| crystal | symmetry | case | method | energy relative to the unstrained cell [meV/atom] | mean in-plane stress, positive in tension [GPa] |
|---|---|---|---|---|---|
| scandium thiophosphate | P1̄ | ε_biax = -2.25% in the (001) plane, all other strains zero | PET-OMAD-S+D3(BJ) (machine-learned potential) | 7.272 | -2.783 |